Calculated properties

compound & space group & functional & result \\
\hline
Sc2Ag12Al7 & P-3 & r2SCAN & ⟨V_Bader⟩(Sc) 12.1 Å^3; ⟨V_Bader⟩(Ag) 20.3 Å^3; ⟨V_Bader⟩(Al) 13.3 Å^3 \\
hexagonal Ag2BiV3S6 & P-62m & r2SCAN & ⟨V_Bader⟩(Ag) 21.5 Å^3; ⟨V_Bader⟩(Bi) 28.6 Å^3; ⟨V_Bader⟩(V) 9.0 Å^3; ⟨V_Bader⟩(S) 20.1 Å^3 \\